Simulation summary

* Ag₂GeTe₂Se [Cmc2₁]: HSE06 p-type Fermi surface complexity factor calculated with the HSE06 hybrid functional 2.9, mh* in the lightest direction (HSE06) 0.70 m0, HSE06-calculated hole mass mh along the highest-mass direction 1.53 m0, HSE06 minimum direct VB1–VB2 splitting near the VBM 0.09 eV, assured hole complexity factor calculated with the HSE06 hybrid functional 1.6, assured hole DOS mass mdh calculated with the HSE06 hybrid functional 1.14 m0